First-principles data

* gas-phase reaction AsMe3 + HF → AsMe2F + CH4: transition-state theory on ωB97M(2)//PBE0-D3(BJ) (remark: not checked against measurements; the barrier from the reactants' complex may be much higher) log10 of the rate per molecule in s⁻¹ at a co-reactant partial pressure of 100 Pa and 200 °C -19.3, log10 of the rate per molecule in s⁻¹ at a co-reactant partial pressure of 100 Pa and 300 °C -15.4, log10 of the rate per molecule in s⁻¹ at a co-reactant partial pressure of 100 Pa and 400 °C -12.6
* low-density amorphous structure of InGaZnO$_4$ at 5.53 grams per cubic centimetre, O atom (neighbours Ga at 1.82 Å (which has 3 O), Ga at 1.88 Å (3 O), Zn at 2.01 Å (4 O); 2.4 Å from the defect) at an O vacancy holding one H (charge 0; as H on metal; the missing O was bonded to 1 In and 2 Ga; nearest metals Ga at 1.6 Å, In at 2.1 Å, Ga at 2.4 Å, In at 3.5 Å and Zn at 3.5 Å): LAK on r²SCAN geometries (remark: a learned potential made the glass; this form is never the stable one in HSE06) local s spin magnetization inside the PAW sphere 0.005 electrons, p component of the local spin magnetization in the PAW sphere 0.058 electrons
* splitting of chemisorbed HCl into chlorine and hydrogen adatoms on Mo(110) pre-covered by chlorine at 8.0 atoms/nm², 1.12 nm² cell: harmonic transition-state theory on r²SCAN+rVV10//rev-vdW-DF2 (remark: the same calculation in rev-vdW-DF2 missed its lab check on clean surfaces' barriers; the layer rearranges into a higher form than its reference, and a lower one may exist; any barrier to entering the layer is left out; the saddle is mainly another motion than the bond's breaking) log10(s$_r$) at 300 °C, with s$_r$ the reactive sticking coefficient without blocking by the layer -4.8
* amorphous HfO2 with 6.7 OH per nm², (cyclopentadienyl)tris(dimethylamido)hafnium adsorbed on a full inhibitor layer of ethanethiol (bound by EtSH + OH* → C2H5S* + H2O; 3.3 per nm²), less one molecule per cell,, 1.19 nm² cell, gas at 10 Pa: transition-state theory on ωB97M-V//r²SCAN+rVV10 (remark: not checked against measurements; one patch of a glass that a learned potential made; with estimated vibrations) log10(equilibrium coverage) of the molecularly adsorbed species at 250 °C, as a fraction of sites and with reactions neglected -2.6
* Al3 Ti1 [I4/mmm], silicon-for-aluminum substitution (Si$_{Al}$), the 2b Al site, D022 structure: GGA-PBEsol (remark: not checked against measurements) formation energy relative to the most stable Si site in the extreme Al-rich limit, where a native defect has zero formation energy 0.00 eV, formation energy relative to the most stable Si site in the extreme Ti-rich limit, where a native defect has zero formation energy 0.00 eV, relative formation energy of Si (most stable site = 0) at chemical potentials midway between the two limits 0.00 eV
* anion dissociation (TiOI⁻ → TiO + I⁻, gas phase): ωB97M-V//ωB97X-D3(BJ) (remark: not checked against measurements) ΔE of dissociation at 0 K 1.89 eV
* α-cristobalite SiO2(101) with 4.9 single silanols per nm², reaction O-SiMe3* + SiH2Cl2 → O-SiH2Cl* + SiMe3Cl (inhibitor's displacement; following O-H* + SiMe3(NMe2) → O-SiMe3* + HNMe2; the grafted Si is bonded to one O of the surface), 1.63 nm² cell: r²SCAN+rVV10 TS distance between the Si and O atoms that become bonded 1.76 Å, TS distance between the Si and Cl atoms that become bonded 2.57 Å, TS bond length of the Si–O bond that is cleaved 2.46 Å, TS bond length of the Si–Cl bond that is cleaved 2.15 Å, lower bound on ν‡ (imaginary mode, absolute value) 153 1/cm
* near-interface V_N, Si$_3$N$_4$ on the polar faces of GaN, 3.4 Å into the amorphous Si3N4 from interface 1, the Ga face, (0001), of GaN against Si3N4, total charge +1, reaction: the N vacancy + H2 → 2 H on its cations: HISS + transition-state theory with a kT/h prefactor (remark: one path at one site in one model; not checked against measurements) log10 of the forward rate constant (s⁻¹) from the ZPE-corrected barrier at 125 °C 3.3, log10 of the forward rate constant (s⁻¹) from the ZPE-corrected barrier at 400 °C 7.5, zero-point-corrected log10 of the reverse reaction rate in s⁻¹ at 125 °C -9.7, zero-point-corrected log10 of the reverse reaction rate in s⁻¹ at 400 °C -0.2
* oxygen vacancy (V_O) in a-In$_2$O$_3$, 180-atom sample no. 2: HSE06 (remark: a learned potential made the glass; not checked against measurements; the RPA puts such levels lower in energy) E$_{CBM}$ − ε(+2/0), each charge state in its own ground-state site -0.60 eV
* the aqueous cleavage of the Si-O bond of Si(OH)3-OSi(OH)F2 (a cluster model of SiO2) by HF, 3 further explicit waters, etchant at 1 mol/L, associative path: LC-ωPBE-D3(BJ)/SMD//B3LYP-D4 (remark: this method missed its lab check; the change with temperature is unreliable) log10 of the pseudo-first-order Eyring rate constant per bond in s⁻¹ at 80 °C and 1 mol/L etchant 5.3
* a single Co adatom on one layer of pseudomorphic Cu on Ru(0001): transition-state theory on r²SCAN+rVV10 (remark: not checked against measurements; a lower route may have been missed; the added element's arrangement is assumed; the prefactor is assumed, and may be tenfold off) rate constant k$_{ex}$(25 °C) per path for exchange with a surface atom 1.2e+06 s⁻¹, rate constant k$_{ex}$(100 °C) per path for exchange with a surface atom 2.2e+07 s⁻¹, rate constant k$_{ex}$(250 °C) per path for exchange with a surface atom 6.2e+08 s⁻¹, rate constant k$_{ex}$(400 °C) per path for exchange with a surface atom 4e+09 s⁻¹
* the aqueous cleavage of the Si-H bond of Si(GeH3)(SiH3)2-H (a cluster model of SiGe) by HF, 3 further explicit waters, etchant at 1 mol/L, associative path: ωB97M-V/C-PCM//B3LYP-D4 (remark: this method missed its lab check) free energy of the pre-reaction complex with respect to the isolated reactants at 25 °C 43.2 kJ/mol, ΔG$_{IM}$ relative to the sum of the isolated reactants (adduct intermediate, T = 25 °C) 94.9 kJ/mol, ΔG(separated reactants → TS2) for Si–H bond cleavage with transfer of H at 25 °C 103.1 kJ/mol, ΔG(separated reactants → product complex) at 25 °C -22.8 kJ/mol
* bare p(2×2)-reconstructed Si$_{0.5}$Ge$_{0.5}$(100) surface with buckled dimers, one impact of a neutral 25 eV Ar atom, incident along the normal, aimed at a point 0.1 Å from the highest Si atom, on a line that passes 0.10 Å from Si 0.9 Å below the top and 1.97 Å from Ge 3.1 Å below the top, slab at 0 K, depths below the host's highest atom, negative above it: r²SCAN molecular dynamics (remark: one trajectory, not a mean) instantaneous penetration depth of the projectile at 1.2 fs -3.02 Å, instantaneous penetration depth of the projectile at 7.1 fs -2.37 Å, instantaneous penetration depth of the projectile at 13 fs -1.72 Å, instantaneous penetration depth of the projectile at 19.1 fs -1.07 Å, instantaneous penetration depth of the projectile at 26 fs -0.45 Å, instantaneous penetration depth of the projectile at 27.5 fs -0.35 Å
* nickel–yttrium neutral-atom pair in isolation, lowest electronic state found, relative to the separate atoms: scalar-relativistic r²SCAN (remark: not checked against measurements) interatomic potential at 1.2 Å 36.43 eV, interatomic potential at 1.3 Å 20.84 eV, interatomic potential at 1.4 Å 11.25 eV, interatomic potential at 1.5 Å 5.398 eV, interatomic potential at 1.6 Å 1.799 eV, interatomic potential at 1.8 Å -1.633 eV
* Ag (FCC) Sigma 13 (431) STGB with tilt axis [$\bar{1}$11]: r²SCAN (remark: not checked against measurements) work of separation of the interface 1.63 J m-2
* surface reaction SiN(ads) → N(ads) + Si(ads) on Ir(211): harmonic transition-state theory on RPBE//rev-vdW-DF2 lg(k$_{fwd}$/s⁻¹) at 200 °C 5.9, lg(k$_{fwd}$/s⁻¹) at 300 °C 7.2, lg(k$_{fwd}$/s⁻¹) at 400 °C 8.1, 300 °C reverse rate constant per site at unit coverages, log10(k/s⁻¹) 0.9
* interstitial H in amorphous Ga-Zn oxide (Ga:Zn = 1:5), mean over samples, Fermi level at the conduction band minimum, against ½H2: DD-PBE0 (remark: a learned potential made the glass; the activation energy is too high, to judge by measurements) formation energy of the most stable site plus percolation barrier for migration, charge +1 0.90 eV
* zinc-blende SiC (3C, F-43m) with 3.7% P substitution on the C sublattice (1.8×10²¹ dopants/cm³), periodic array of neutral dopants, at the undoped r2SCAN lattice, no spin-orbit coupling: TASK on r²SCAN geometries (remark: not checked against measurements) energy shift of the top of the valence band on doping, with the cores of the host atoms lined up 0.009 eV, unfolded weight at the valence band edge E$_v$ 96 %, P contribution to the valence band maximum 6.9 %, conduction-band shift ΔE$_c$ relative to the undoped crystal, aligned at the host cores -0.177 eV, spectral weight retained by the conduction band edge 98 %, phosphorus character of the conduction band edge 3.9 %
* capture of a free electron by vapor-phase Cr(PF$_3$)$_2$ with dissociation to Cr(PF$_3$)⁻ + PF$_3$: ωB97M-V//ωB97X-D3(BJ) (remark: not checked against measurements) E$_{th}$ (thermochemical, 0 K) -0.50 eV
* amorphous In-Ga-Zn-O (In:Ga:Zn = 3:2:1), Zn atom (neighbours O at 1.94, 1.99, 2.03 and 2.03 Å; nearest metal Ga at 3.02 Å; 2.9 Å from the defect) at an O vacancy (charge +2; the missing O was bonded to 3 In and 1 Ga; nearest metals Ga at 2.1 Å, In at 2.3 Å, In at 2.4 Å, In at 2.8 Å and Zn at 2.9 Å): r²SCAN (remark: such values missed their lab check; a learned potential made the glass; includes a lasting rearrangement of the glass) ⁶⁷Zn quadrupole coupling C_Q (eQV_zz/h) 21.2 MHz, asymmetry parameter η of the electric field gradient tensor 0.63
* Pbcn-phase HfO$_2$ supercell with substitutional doping of 6.25 Sc per 100 cations and 3.12 F per 100 anions, stress-free, one quasi-random Hf30Sc2O62F2 cell: r²SCAN+rVV10 effective coordination of F atoms 2.9, average first-shell bond length of F 2.211 Å
* (100) surface of β-ZrF$_4$, ligand transfer F* + SiCl(CH3)3 → Cl* + SiF(CH3)3, which hands Cl to a top Zr atom (originally bonded to 6 F), 1.54 nm² cell: transition-state theory on ωB97M-V//r²SCAN+rVV10 (remark: r2SCAN+rVV10 missed its lab check on barriers; a lower path may exist) log10 of the first-order rate constant in s⁻¹ for reaction of the adsorbed reactant at 150 °C 0.6, log10 of the first-order rate constant in s⁻¹ for reaction of the adsorbed reactant at 250 °C 2.9, log10 of the first-order rate constant in s⁻¹ for reaction of the adsorbed reactant at 350 °C 4.4
* amorphous In-Ga-Zn oxide (In:Ga:Zn = 2:2:1), O atom (bonded to 2 In and 1 Zn; 2.97 Å from the defect) at interstitial H (charge -1; as H on metal; nearest metals In at 1.9 Å, In at 2.0 Å, Zn at 2.5 Å, Ga at 2.7 Å and Zn at 3.1 Å): r²SCAN (remark: such values missed their lab check; a learned potential made the glass; usually not the lowest form at this charge; includes a lasting rearrangement of the glass) C_Q(¹⁷O) 4.93 MHz, asymmetry parameter η of the electric field gradient tensor 0.27
* diamond cubic Si, substitutional arsenic dopant adjacent to interstitial silicon (As$_{Si}$–Si$_{i}$), charge +1, C1 but nearly Cs symmetry, atom: the defect's Si, with 6 Si and 1 As as neighbours: RPBE at r²SCAN's lattice (remark: the structure may be metastable in r2SCAN; further local modes may be missing) Einstein frequency along the stiffest axis (all other atoms fixed, 64-site supercell, single k-point) 348 1/cm